r2SCAN predicts that Y4GaSeS2 (P2/m) has a unscreened plasma energy of free electrons of 3.63 eV, a least unscreened plasma energy over polarisations of 3.28 eV, a lowest plasmon of 12.48 eV, a plasmonic quality −ε1/ε2 at 633 nm of 0.00, a sunlight absorbed by an opaque piece of 54 % and a daylight through a 10 nm film of 48 %. r2SCAN predicts that Y3AgZn8 (R3m) has a unscreened plasma energy of free electrons of 3.33 eV, a least unscreened plasma energy over polarisations of 2.97 eV, a lowest plasmon of 12.19 eV, a plasmonic quality −ε1/ε2 at 633 nm of 0.49, a sunlight absorbed by an opaque piece of 34 % and a daylight through a 10 nm film of 26 %. r2SCAN predicts that RuRh3Zn2 (P4/mmm) has a unscreened plasma energy of free electrons of 5.52 eV, a least unscreened plasma energy over polarisations of 3.94 eV, a lowest plasmon of 22.72 eV, a plasmonic quality −ε1/ε2 at 633 nm of 0.45, a sunlight absorbed by an opaque piece of 27 % and a daylight through a 10 nm film of 13 %. r2SCAN gives CaAg2AlS4 (I-42m) a unscreened plasma energy of free electrons of 2.46 eV, a least unscreened plasma energy over polarisations of 1.33 eV, a lowest plasmon of 17.10 eV, an interband onset of 0.39 eV, a sunlight absorbed by an opaque piece of 78 % and a daylight through a 10 nm film of 80 %. r2SCAN gives Ti4Pd5Zn (P4/mmm) a unscreened plasma energy of free electrons of 4.19 eV, a least unscreened plasma energy over polarisations of 3.92 eV, a lowest plasmon of 11.31 eV, a plasmonic quality −ε1/ε2 at 633 nm of 0.32, a sunlight absorbed by an opaque piece of 38 % and a daylight through a 10 nm film of 29 %. r2SCAN predicts that Ba2Pd6PtSi (C2/m) has a unscreened plasma energy of free electrons of 2.52 eV, a least unscreened plasma energy over polarisations of 2.13 eV, a sunlight absorbed by an opaque piece of 47 %, a daylight through a 10 nm film of 24 %, a width of hyperbolic range of 0.00 eV and a mean interband ε2 from 800 to 2500 nm of 26. r2SCAN gives Y4Ir4Ga (C2/m) a unscreened plasma energy of free electrons of 2.81 eV, a least unscreened plasma energy over polarisations of 2.02 eV, a lowest plasmon of 12.75 eV, a plasmonic quality −ε1/ε2 at 633 nm of 0.03, a sunlight absorbed by an opaque piece of 44 % and a daylight through a 10 nm film of 26 %. r2SCAN gives MoNi2Pd (Pmmm) a unscreened plasma energy of free electrons of 5.43 eV, a least unscreened plasma energy over polarisations of 4.47 eV, a lowest plasmon of 9.26 eV, a plasmonic quality −ε1/ε2 at 633 nm of 0.00, a sunlight absorbed by an opaque piece of 32 % and a daylight through a 10 nm film of 10 %. r2SCAN gives SrPd4Au2 (I4/mmm) a unscreened plasma energy of free electrons of 3.80 eV, a least unscreened plasma energy over polarisations of 3.33 eV, a lowest plasmon of 23.90 eV, a plasmonic quality −ε1/ε2 at 633 nm of 0.16, a sunlight absorbed by an opaque piece of 43 % and a daylight through a 10 nm film of 31 %. r2SCAN predicts that Sc2RuAl (P4/mmm) has a unscreened plasma energy of free electrons of 4.60 eV, a least unscreened plasma energy over polarisations of 4.27 eV, a lowest plasmon of 13.39 eV, a sunlight absorbed by an opaque piece of 47 %, a daylight through a 10 nm film of 20 % and a width of hyperbolic range of 0.00 eV. r2SCAN predicts that Ti2VCu (P4/mmm) has a unscreened plasma energy of free electrons of 2.54 eV, a least unscreened plasma energy over polarisations of 2.41 eV, a lowest plasmon of 15.37 eV, a sunlight absorbed by an opaque piece of 45 %, a daylight through a 10 nm film of 23 % and a width of hyperbolic range of 0.00 eV. r2SCAN gives Ca2Ni3Al9 (Cmcm) a unscreened plasma energy of free electrons of 3.10 eV, a least unscreened plasma energy over polarisations of 2.32 eV, a lowest plasmon of 15.61 eV, a sunlight absorbed by an opaque piece of 44 %, a daylight through a 10 nm film of 12 % and a width of hyperbolic range of 0.00 eV.